Simulation summary

Compound; Symmetry; Functional; Result
MnPdF6; R-3; HSE06; "largest absolute integrated magnetization in any Mn atomic sphere 2.56 Bohr magnetons; largest absolute integrated magnetization in any Pd atomic sphere 1.46 Bohr magnetons"
BiMnCr2O8; Cmmm; HSE06; "largest absolute integrated magnetization in any Mn atomic sphere 2.64 Bohr magnetons; largest absolute integrated magnetization in any Cr atomic sphere 2.33 Bohr magnetons; largest absolute integrated magnetization in any O atomic sphere 0.36 Bohr magnetons"
RbCeCr2O8; C2/m; HSE06; largest absolute integrated magnetization in any Ce atomic sphere 0.94 Bohr magnetons
Y2CoFeO6; C2/m; HSE06; "largest absolute integrated magnetization in any Fe atomic sphere 3.97 Bohr magnetons; largest absolute integrated magnetization in any Co atomic sphere 0.13 Bohr magnetons"
NaAgInCl6; P312; HSE06; largest absolute integrated magnetization in any Ag atomic sphere 0.43 Bohr magnetons
Ti3TeCl7; P3m1; HSE06; largest absolute integrated magnetization in any Ti atomic sphere 0.83 Bohr magnetons
CaGaTeO6; P-31c; HSE06; largest absolute integrated magnetization in any O atomic sphere 0.35 Bohr magnetons
Sr2ScO4; I4/mmm; HSE06; largest absolute integrated magnetization in any O atomic sphere 0.56 Bohr magnetons
Tl3Fe2Cl8; P-1; HSE06; "largest absolute integrated magnetization in any Fe atomic sphere 4.06 Bohr magnetons; largest absolute integrated magnetization in any Cl atomic sphere 0.17 Bohr magnetons"
Rb4LiCe3S8; R-3m; HSE06; largest absolute integrated magnetization in any Ce atomic sphere 0.99 Bohr magnetons
KCu2Cl4; Fddd; HSE06; largest absolute integrated magnetization in any Cu atomic sphere 0.64 Bohr magnetons
TlCr2SnO8; C2/m; HSE06; largest absolute integrated magnetization in any Cr atomic sphere 0.73 Bohr magnetons
K2AlF6; P-3m1; HSE06; largest absolute integrated magnetization in any F atomic sphere 0.19 Bohr magnetons
Hg3FeO2F6; R-3m; HSE06; "largest absolute integrated magnetization in any Fe atomic sphere 4.25 Bohr magnetons; largest absolute integrated magnetization in any O atomic sphere 0.76 Bohr magnetons"
Ca3SbO6; R-3; HSE06; largest absolute integrated magnetization in any O atomic sphere 0.22 Bohr magnetons
RbAgScBr6; P312; HSE06; "largest absolute integrated magnetization in any Ag atomic sphere 0.30 Bohr magnetons; largest absolute integrated magnetization in any Br atomic sphere 0.17 Bohr magnetons"